Calculated properties

r2SCAN+rVV10 shifted to the HSE06 gap predicts that YO₂H₂Cl (space group P2₁/m, monoclinic) has an E_onset (direct absorption, α = 1/μm) of 7.06 eV, a calculated offset of the absorption onset above the band gap of 0.86 eV, an E_onset (direct absorption, α = 10/μm) of 7.28 eV, an absorption coefficient at 589 nm from direct transitions of 0.00 per μm and a theoretical maximum power conversion efficiency of a 0.5 μm thick solar cell from direct absorption of 0.0 %.
r2SCAN+rVV10 predicts that Tl2AgUS4 (space group P2/m) has an average volume per atom of 24 Å³ per atom.
r2SCAN+rVV10 predicts that BiHo₃K₄Te₈ (space group R3̄m, rhombohedral) has an energy spacing of the two uppermost valence bands of 0.00 eV.
HSE06 gives NH4Co(HCO2)Cl2 (space group C2/c) a calculated band gap Eg of 4.5 eV.
r²SCAN predicts that Sc6CO5 (space group C2/m) has a Re(ε) at 633 nm of -6.9 and an imaginary dielectric function ε2(633 nm) of 1.8.
r²SCAN predicts that Pd₂Ca₂Si (space group Fdd2, orthorhombic) has an avg. Bader charge (Ca) of 1.37 e, an avg. Bader charge (Pd) of -1.21 e and an avg. Bader charge (Si) of -0.32 e.
r²SCAN gives Ag₃ClF₄ (space group Cc, monoclinic) an electron density-of-states effective mass of 3.2 mₑ, a conduction-band effective DOS at room temperature of 1.5e+20 cm⁻³, an energy separation to the next conduction band of the same spin of 0.04 eV, an absolute energy difference between the majority- and minority-spin conduction band edges of 0.09 eV, a hole effective mass of 1.8 mₑ and a hole DOS effective mass of 3.1 mₑ.
r2SCAN+U predicts that NpAgCs₂I₆ (space group P3̄m1, trigonal) has a Np 5f-band center vs. VBM (occupied states) of -0.47 eV, an I 5p orbital occupancy per atom of 5.4 and an I 5p-band center vs. VBM (occupied states) of -1.80 eV.
r²SCAN gives Cr2RhC (space group R-3m) an E_form of 0.0 eV per atom.
HSE06 predicts that MgNaKCl₄ (space group P2₁/m, monoclinic) has a calculated band gap Eg of 6.3 eV.
r²SCAN predicts that KRhSeS (space group R3m) has a S 3p orbital occupancy per atom of 4.7 and a S 3p-band center vs. VBM (occupied states) of -3.01 eV.
r²SCAN predicts that Al₄IrRhSc₂ (space group Amm2, orthorhombic) has an average Bader volume of Sc of 11.5 Å³, an average Bader volume of Rh of 32.6 Å³, an average Bader volume of Ir of 36.2 Å³ and an average Bader volume of Al of 11.3 Å³.
r²SCAN gives Ag4Zn2Al (space group Cmmm) an interband part of Im ε(ω) at a photon energy of 3 eV of 9.0 and an interband part of Im ε(ω) at a photon energy of 5 eV of 3.5.
r²SCAN predicts that Tl2Ag2TeS4 (space group C2/m) has a convex hull distance ΔE_hull of 69 meV atom⁻¹, a cohesive energy of 2.83 eV per atom, a ρ_calc of 6.76 g/cm³ and a heat of formation with spin-orbit effects included of -0.128 eV per atom.
r²SCAN gives TaY₃N₄ (space group Cmmm, orthorhombic) an E_form of -1.7 eV per atom.
r²SCAN predicts that Ga₃NiY₂ (space group P3m1, trigonal) has a reflectivity at 450 nm of 47 %, a reflectivity at 550 nm of 57 %, a reflectivity at 633 nm of 58 % and a reflectivity at 650 nm of 57 %.
r²SCAN predicts that Np₂BaCs₂O₇ (space group I4/mmm, tetragonal) has an electron density-of-states effective mass of 15 mₑ, a conduction-band effective DOS at room temperature of 1.4e+21 cm⁻³, an energy separation to the next conduction band of the same spin of 0.00 eV, a hole DOS effective mass of 29 mₑ, an effective density of states for holes at room temperature of 4e+21 cm⁻³ and a VB1–VB2 splitting in the spin channel of the VBM of 0.00 eV.
r²SCAN gives AgYGe (space group P6̄2m, hexagonal) a plasma frequency of 1.28 eV, a root mean square (RMS) electron velocity on the Fermi surface of 3.71 ×10⁵ m/s, a figure of merit ρ0λ of 122 ×10⁻¹⁶ Ω m², a plasma frequency along the direction where it is lowest of 0.83 eV, a largest principal value of ωp of 1.89 eV and a resistivity–mean free path product along the best axis of 61.0 ×10⁻¹⁶ Ω m².
r²SCAN predicts that Ca3NiZn3 (space group C2/m) has a modulus of elasticity in shear of 15.5 GPa, a Young's modulus of 41.5 GPa, a Poisson's ratio (μ) of 0.33, a ρ_calc of 3.89 g/cm³, a bulk modulus of 41.1 GPa and a universal anisotropy factor AU of 1.3.
HSE06 predicts that ZnCdCsF₆ (space group Imma, orthorhombic) has a calculated band gap Eg of 0.0 eV.
r2SCAN+U predicts that Ce₂NaKBr₈ (space group P2/m, monoclinic) has a magnetic moment per atom of 0.0 μ_B/atom.
r²SCAN gives CdMgPbF₆ (space group P3̄1c, trigonal) a principal component of the electric field gradient at the lead site of -1.19 ×10²¹ V/m², an EFG asymmetry (Pb) of 0.00, a principal component of the electric field gradient at the magnesium site of 0.23 ×10²¹ V/m², an EFG asymmetry (Mg) of 0.00, an absolute value of eQV_zz/h at the magnesium nucleus of 1.08 MHz and a highest zero-field quadrupole resonance frequency of the Mg nuclei of 0.325 MHz.
r²SCAN predicts that Fe₅Y₂C₄ (space group Fmmm, orthorhombic) has a reflectivity at 450 nm of 50 %, a reflectivity at 550 nm of 50 %, a reflectivity at 633 nm of 49 % and a reflectivity at 650 nm of 49 %.
r2SCAN+U shifted to the HSE06 gap gives IrFeYO₆ (space group P3̄1c, trigonal) a calculated offset of the absorption onset above the band gap of 0.33 eV, an E_onset (direct absorption, α = 10/μm) of 1.87 eV, an absorption coefficient at 589 nm from direct transitions of 37 per μm and a theoretical maximum power conversion efficiency of a 0.5 μm thick solar cell from direct absorption of 22.4 %.
HSE06 predicts that ZnSnB₂O₆ (space group R3̄, rhombohedral) has a calculated band gap Eg of 5.1 eV.
r2SCAN+rVV10 predicts that Ba2MgCu3Sb4 (space group P-4m2) has an average volume per atom of 25 Å³ per atom.
r2SCAN+rVV10 gives NaCsTe (space group P4/nmm, tetragonal) a me* in the ab plane of 0.26 mₑ and a me*[001] of 0.25 mₑ.
r²SCAN gives Al₂GaCa₅ (space group I4/mcm, tetragonal) a magnetic moment per atom of 0.0 μ_B/atom.
r²SCAN predicts that AlPt₆Pd₂ (space group P4₂/mnm, tetragonal) has an E_form of -0.4 eV per atom.
r²SCAN predicts that AuCuY (space group P6̄m2, hexagonal) has an avg. Bader charge (Y) of 1.78 e, an avg. Bader charge (Cu) of -0.41 e and an avg. Bader charge (Au) of -1.37 e.
HSE06 predicts that C₉H₁₄BrCl₃ (space group P1̄, triclinic) has a calculated band gap Eg of 5.5 eV.
r²SCAN predicts that Sr3Os2O9 (space group R-3m) has an Os 5d orbital occupancy per atom of 5.1, an occupied Os 5d band centre relative to EF of -5.70 eV, an O 2p orbital occupancy per atom of 5.0 and an occupied O 2p band centre relative to EF of -4.11 eV.